Task: estimate the optB88-vdW//rev-vdW-DF2 result for Al(CH3)3(a) → Al(CH3)2(a) + CH3(a) on bromine-precovered molybdenum (110) at 5.3 Br nm⁻² (simulation cell of 1.12 nm² in the surface plane) (remark: the same calculation in rev-vdW-DF2 missed its lab check on clean surfaces' barriers; the layer rearranges into a higher form than its reference, and a lower one may exist).
Answer: energy of the transition state relative to the gas-phase reactant -0.77 eV

Q: What does optB88-vdW//rev-vdW-DF2 give for the reaction Ru(PhEt)(chd)* → Ru(cyclo[C(CHCH3)CHCHCHCHCH])(chd)* + H* on Ru(0001) precovered with 1.3 PhEt per nm² (1.59 nm² cell, PhEt: ethylbenzene, chd: 1,3-cyclohexadiene) (remark: the same calculation in rev-vdW-DF2 missed its lab check on clean surfaces' barriers; any barrier to entering the layer is left out)?
A: The energy of the transition state relative to the gas-phase reactant is -0.89 eV.

Task: estimate the rev-vdW-DF2 result for the splitting of surface-bound Si3H8 into surface-bound SiH3SiH2SiH2 and one hydrogen adatom on the molybdenum/silicon-terminated (110) face of tetragonal MoSi2 (remark: this method missed its lab check; it probably has a faster way to split).
Answer: energy of the transition state relative to the gas-phase reactant -2.33 eV

Q: What does RPBE//rev-vdW-DF2 give for the elementary step SiH2I2* → SiH2I* + I* at the Co/Si-terminated (100) surface of CoSi (remark: it probably has a faster way to split)?
A: The energy of the transition state relative to the gas-phase reactant is -1.10 eV.

Q: What does optB88-vdW//rev-vdW-DF2 give for Ir(CH2CHCH2)(CO)3* → Ir(CH2CCH2)(CO)3* + H* on Ir(111) (remark: the same calculation in rev-vdW-DF2 missed its lab check; the barrier may be far too high, as the path may not begin at the reactant's lowest pose; it probably has a faster way to split)?
A: The energy of the transition state relative to the gas-phase reactant is -3.27 eV.

Q: What does rev-vdW-DF2 give for the reaction Ni(tmeda)Cl2* → Ni(CH3N(CH2)CH2CH2N(CH3)CH3)Cl2* + H* on Al/Ni-terminated NiAl(110) precovered with 12.2 Al per nm² (1.64 nm² cell, tmeda: tetramethylethylenediamine) (remark: this method missed its lab check on clean surfaces' barriers; only an estimate, as no saddle converged)?
A: The energy of the transition state relative to the gas-phase reactant is -1.23 eV.

Q: What does RPBE//rev-vdW-DF2 give for splitting of chemisorbed SiH3Cl into adsorbed SiH2Cl and a hydrogen adatom on Si-terminated WSi2(112) with the tetragonal structure (remark: the saddle is mainly another motion than the bond's breaking)?
A: The energy of the transition state relative to the gas-phase reactant is 0.46 eV.

Q: What does RPBE//rev-vdW-DF2 give for the reaction Al(CH2CHCH2)(N(CH3)2)2* → Al(CH2CHCH2)(N(CH3)2)* + N(CH3)2* on Al/Co-terminated CoAl(110)?
A: The energy of the transition state relative to the gas-phase reactant is -0.68 eV.

Q: What does RPBE//rev-vdW-DF2 give for the reaction cyclo[CH2CHCHCH2CHCHCHCH]* → cyclo[CH2CHCHCHCHCHCHCH]* + H* on Cu(111)?
A: The energy of the transition state relative to the gas-phase reactant is 1.68 eV.

Q: What does RPBE//rev-vdW-DF2 give for the reaction Sc(Me-amd)Cp2* → Sc(CH3NC(CH3)NCH2)Cp2* + H* on Al/Sc-terminated Al3Sc(111) (Me-amd: N,N'-dimethylacetamidinate)?
A: The energy of the transition state relative to the gas-phase reactant is 1.41 eV.

Task: estimate the rev-vdW-DF2 result for the reaction Al(C2H5)2(acac)* → Al(C2H5)(acac)* + C2H5* on Al/Ir-terminated IrAl(110) (acac: acetylacetonate) (remark: this method missed its lab check).
Answer: energy of the transition state relative to the gas-phase reactant -1.65 eV

Task: estimate the RPBE//rev-vdW-DF2 result for the elementary step SiCl3N(CH3)2* → SiCl2N(CH3)2* + Cl* on the Si-terminated (011) surface of IrSi (axes b < a < c).
Answer: energy of the transition state relative to the gas-phase reactant 0.83 eV

Task: estimate the rev-vdW-DF2 result for the dissociation of Al(CH3CH(CH2)CH3)I2* into Al(CH3CH(CH2)CH3)I* and I* on Al-terminated Al3Ti(110) (remark: this method missed its lab check).
Answer: energy of the transition state relative to the gas-phase reactant -2.10 eV

Task: estimate the RPBE//rev-vdW-DF2 result for the reaction SiCl3N(CH3)2* → N(CH3)2* + SiCl3* on Si-terminated PtSi(011) (axes b < a < c).
Answer: energy of the transition state relative to the gas-phase reactant 1.22 eV

Task: estimate the RPBE//rev-vdW-DF2 result for *Si2H6 → *SiH3SiH2 + *H on NiSi2(111) (Si-terminated).
Answer: energy of the transition state relative to the gas-phase reactant 0.87 eV

Task: estimate the RPBE//rev-vdW-DF2 result for the formation of SiH2I* and an adsorbed iodine atom from SiH2I2* on silicon-terminated C49-type TiSi2(021) (Miller indices for a < c < b) (remark: it probably has a faster way to split; the saddle is mainly another motion than the bond's breaking; further bonds break past the saddle).
Answer: energy of the transition state relative to the gas-phase reactant 0.50 eV